DFT results

formula	symmetry	system	theory	result
NbTiC	No. 59	-	PBEsol	lowest optical phonon at the zone centre (negative if imaginary) 147.7 cm⁻¹
YScCu4	No. 12	-	r2SCAN	lowest optical phonon at the zone centre (negative if imaginary) 91.96 cm⁻¹
CsAg2RhF6	No. 148	uniaxial strain ε = +0.8% along [11-20]	PBEsol	lowest optical phonon at the zone centre (negative if imaginary) 40.91 cm⁻¹; mean electronic relative permittivity 3.296; long-wavelength refractive index (mean over directions) 1.815
LaAuSn	P63mc	-2% biaxial strain in the (0001) plane	r2SCAN	lowest optical phonon at the zone centre (negative if imaginary) 51.80 cm⁻¹